Simulation summary

Crystal & Space group & Case & Theory & Remark & Result \\
\hline
zinc-blende GaN & F-43m & Au substituting for Ga, 1 in 16 & r2SCAN+rVV10 & - & net magnetic moment of the simulation cell (spin only) 2 μ_B; highest spin moment of any atom 0.461 μ_B \\
two-layer pseudowollastonite (CaSiO$_{3}$) & - & substitutional hafnium on the calcium site (Hf$_{\mathrm{Ca}}$) (site 2 of 2), 1 in 6 & GGA-PBEsol & - & net magnetic moment of the simulation cell (spin only) 1.938 μ_B \\
chalcopyrite GaAgSe$_{2}$ & - & substitutional iron on the gallium site (Fe$_{\mathrm{Ga}}$), 25% Fe & PBEsol+U & - & net magnetic moment of the simulation cell (spin only) 5 μ_B; highest spin moment of any atom 3.820 μ_B \\
CrCuSrS$_{3}$ & P2$_{1}$/m & substitutional fluorine on the sulfur site (F$_{\mathrm{S}}$) (next to 3 Cr), 8.33% F & r2SCAN+rVV10 & - & net magnetic moment of the simulation cell (spin only) 13 μ_B; highest spin moment of any atom 3.180 μ_B \\
ordered HfSnS$_{2.5}$Se$_{1.5}$ & Pm & neutral selenium vacancy defect (v$_{\mathrm{Se}}$) (site 3 of 3), 24-atom cell & mBEEF & doubtful: the moment doesn't fit the electron count, so bands are partly filled on this k-mesh & net magnetic moment of the simulation cell (spin only) 1.541 μ_B; highest spin moment of any atom 0.271 μ_B \\
AlSc$_{2}$YN$_{4}$ & C2/m & neutral scandium vacancy defect (v$_{\mathrm{Sc}}$), 32-atom cell & LAK & doubtful: the moment doesn't fit the electron count, so bands are partly filled on this k-mesh & net magnetic moment of the simulation cell (spin only) 2.081 μ_B; highest spin moment of any atom 0.487 μ_B \\
OsClBr3 & Cc & Nb substituting for Os, 1 in 6 & LDA & - & net magnetic moment of the simulation cell (spin only) 8.948 μ_B; highest spin moment of any atom 1.182 μ_B \\
In2GaN3 & R3 & neutral In vacancy (site 1 of 2), 24-atom cell & LDA & - & net magnetic moment of the simulation cell (spin only) 2.925 μ_B; highest spin moment of any atom 0.252 μ_B \\
CsCl-type AlFe & - & substitutional hafnium on the iron site (Hf$_{\mathrm{Fe}}$), 1 in 16 & GGA-PBEsol & doubtful & net magnetic moment of the simulation cell (spin only) 7.589 μ_B \\
Hg$_{2}$CdSeO$_{6}$ & P$\bar{1}$ & substitutional chlorine on the oxygen site (Cl$_{\mathrm{O}}$) (site 1 of 6), 1 in 24 & mBEEF & - & net magnetic moment of the simulation cell (spin only) 1 μ_B; highest spin moment of any atom 0.209 μ_B \\
zinc blende MgSe & F$\bar{4}$3m & substitutional rhodium on the magnesium site (Rh$_{\mathrm{Mg}}$), 12.5% Rh & rSCAN & - & net magnetic moment of the simulation cell (spin only) 3 μ_B; highest spin moment of any atom 1.892 μ_B \\
B$_{2}$PSb & R3m & neutral antimony vacancy defect (v$_{\mathrm{Sb}}$) (site 1 of 2), 32-atom cell & r²SCAN & - & net magnetic moment of the simulation cell (spin only) 1 μ_B; highest spin moment of any atom 0.371 μ_B \\
CdCs$_{3}$Cl$_{5}$ & I4/mcm & substitutional indium on the cadmium site (In$_{\mathrm{Cd}}$), 1 in 4 & GGA-PBEsol & - & net magnetic moment of the simulation cell (spin only) 1 μ_B; highest spin moment of any atom 0.279 μ_B \\
RuGa2 & Fddd & Co substituting for Ru, 1 in 16 & r²SCAN & - & net magnetic moment of the simulation cell (spin only) 1 μ_B; highest spin moment of any atom 0.926 μ_B \\
LiLa2AuO2Se2 & P-4m2 & neutral Se-on-Au antisite, 32-atom cell & PBE0-1/3 & - & net magnetic moment of the simulation cell (spin only) 1 μ_B; highest spin moment of any atom 0.270 μ_B \\
beta-TaBiO$_{4}$ & - & substitutional germanium on the tantalum site (Ge$_{\mathrm{Ta}}$) (site 1 of 2), 1 in 4 & BLYP & - & net magnetic moment of the simulation cell (spin only) 0.988 μ_B; highest spin moment of any atom 0.246 μ_B \\
Heusler GaMnCo$_{2}$ & - & substitutional zinc on the manganese site (Zn$_{\mathrm{Mn}}$), 1 in 8 & rVV10 & doubtful & net magnetic moment of the simulation cell (spin only) 28.7 μ_B \\
HfSSe & P1 & substitutional antimony on the selenium site (Sb$_{\mathrm{Se}}$) (site 1 of 5), 1 in 10 & HSE06+D3(BJ) & doubtful & net magnetic moment of the simulation cell (spin only) 0.000 μ_B; highest spin moment of any atom 0.001 μ_B \\
TlKCl$_{2}$ & R$\bar{3}$m & neutral hydrogen in an interstitial position (H$_{\mathrm{i}}$), 28-atom cell & AM05 & - & net magnetic moment of the simulation cell (spin only) 1 μ_B \\
K2FeC4O4 & Fddd & Mn substituting for Fe, 1 in 4 & r2SCAN+rVV10 & - & net magnetic moment of the simulation cell (spin only) 1 μ_B; highest spin moment of any atom 0.151 μ_B \\
NiB4O7 & Cmcm & Ge substituting for B (site 2 of 2), 12.5% Ge & r²SCAN & - & net magnetic moment of the simulation cell (spin only) 3 μ_B; highest spin moment of any atom 1.407 μ_B \\
TiCo5Al4 & P4/mmm & neutral Ti-on-Al antisite (next to 5 Al, 8 Co and 1 Ti), 40-atom cell & N12 & doubtful & net magnetic moment of the simulation cell (spin only) 0.490 μ_B \\
ordered AlP$_{0.5}$As$_{0.25}$Sb$_{0.25}$ & P3m1 & neutral aluminum vacancy defect (v$_{\mathrm{Al}}$) (next to 1 As and 3 Sb), 72-atom cell & OFR2 & doubtful: the moment doesn't fit the electron count, so bands are partly filled on this k-mesh & net magnetic moment of the simulation cell (spin only) 0.501 μ_B; highest spin moment of any atom 0.035 μ_B \\
BiBaBO$_{4}$ & P$\bar{1}$ & neutral boron vacancy defect (v$_{\mathrm{B}}$), 28-atom cell & TM & - & net magnetic moment of the simulation cell (spin only) 1 μ_B; highest spin moment of any atom 0.518 μ_B \\
MnHgO$_{3}$ & R$\bar{3}$ & neutral oxygen vacancy defect (v$_{\mathrm{O}}$), 40-atom cell & r²SCAN & - & net magnetic moment of the simulation cell (spin only) 0.000 μ_B; highest spin moment of any atom 2.673 μ_B \\
BaCF & C2/m & substitutional boron on the carbon site (B$_{\mathrm{C}}$), 1 in 8 & r2SCAN+D4 & - & net magnetic moment of the simulation cell (spin only) 1 μ_B; highest spin moment of any atom 0.187 μ_B \\
Cu$_{2}$RuBa$_{3}$O$_{9}$ & P$\bar{3}$m1 & neutral barium vacancy defect (v$_{\mathrm{Ba}}$) (site 1 of 2), 30-atom cell & HSEsol & - & net magnetic moment of the simulation cell (spin only) 0.896 μ_B; highest spin moment of any atom 0.431 μ_B \\
YClBr$_{2}$ & C2/m & substitutional selenium on the bromine site (Se$_{\mathrm{Br}}$), 1 in 16 & rVV10 & - & net magnetic moment of the simulation cell (spin only) 1 μ_B; highest spin moment of any atom 0.636 μ_B \\
In2Ga3Al3N8 & R3m & C substituting for N (site 1 of 8), 3.12% C & GGA-PBEsol & doubtful & net magnetic moment of the simulation cell (spin only) 0.375 μ_B; highest spin moment of any atom 0.127 μ_B \\
ordered CdSe$_{0.25}$Te$_{0.75}$ & Pc & substitutional bismuth on the tellurium site (Bi$_{\mathrm{Te}}$) (site 2 of 3), 1 in 12 & GGA-PBEsol & doubtful & net magnetic moment of the simulation cell (spin only) 0.997 μ_B; highest spin moment of any atom 0.249 μ_B \\
Ba3W2O9 & R-3c & Na substituting for Ba, 1 in 6 & PBEsol+SOC & - & net magnetic moment of the simulation cell (spin only) 0.999 μ_B; highest spin moment of any atom 0.502 μ_B; maximum absolute site-resolved orbital moment m$_{orb}$ 0.010 μ_B \\
monoclinic In$_{2}$Ge$_{2}$O$_{7}$ & - & substitutional chromium on the germanium site (Cr$_{\mathrm{Ge}}$), 1 in 8 & vdW-DF-cx & - & net magnetic moment of the simulation cell (spin only) 1.998 μ_B; highest spin moment of any atom 1.707 μ_B \\